Calculated properties

gamma-Ge3N4 (space group Fd-3m)
functional: rSCAN
remark: doubtful: it includes the strain energy of another functional's geometry
ΔHf: -0.08 eV per atom
observed: Ge3N4 (phase not stated): formation enthalpy -15.1 kcal/mol (298 K)

HgS3Zr (space group R-3c, #167)
functional: PBEsol
ΔHf: -0.90 eV per atom

CdMgTe2 (space group I-42d, #122)
functional: r²SCAN
remark: doubtful: it includes the strain energy of another functional's geometry
ΔHf: -0.81 eV per atom

MoO6W (space group Pmn2_1, #31), atomically thin sheet, 1 layer
functional: r²SCAN+rVV10
remark: doubtful: it includes the strain energy of another functional's geometry
ΔHf: -2.14 eV per atom

Bi2GeS2Te2 (space group R3m, #160), atomically thin sheet, 1 layer
functional: SevenNet-l3i5 (machine-learned potential)
remark: doubtful: it includes the strain energy of another functional's geometry
ΔHf: -0.23 eV per atom

HfN2Zr (space group P-6m2, #187)
functional: PBE
ΔHf: -1.72 eV per atom

HfPtS2Se2 (space group Pm), sheet, 1 layer
functional: PBE+D3(BJ)
ΔHf: -0.79 eV per atom

Al2As3In2P (space group Pmm2, #25)
functional: LDA
remark: doubtful: it includes the strain energy of another functional's geometry
ΔHf: -0.33 eV per atom

HfZrGe2O8 (space group I-4)
functional: r²SCAN
ΔHf: -2.88 eV per atom

BeGeAs2 (space group R3m)
functional: r²SCAN
remark: doubtful: it includes the strain energy of another functional's geometry
ΔHf: -0.19 eV per atom

CsCrF4 (space group P-62m)
functional: PBE
remark: doubtful: it includes the strain energy of another functional's geometry
ΔHf: -3.00 eV per atom

S4SnZr (space group Imma, #74)
functional: PBEsol
ΔHf: -0.93 eV per atom

Co16MoNbTi6 (space group I-42m, #121)
functional: PBEsol
ΔHf: -0.28 eV per atom

Sc3InAlN5 (space group R3m)
functional: r²SCAN
remark: doubtful: it includes the strain energy of another functional's geometry
ΔHf: -1.54 eV per atom

w-aluminium nitride
functional: PBE+D3
remark: doubtful: it includes the strain energy of another functional's geometry
ΔHf: -1.61 eV per atom
observed: formation enthalpy -76.5 kcal/mol (298 K)

AsNb3P2 (space group Cm, #8)
functional: PBEsol
ΔHf: -0.98 eV per atom